Computed values

MgZnSi (space group F-43m) by GAM → elastic-constant Debye temperature T_D 364.9 K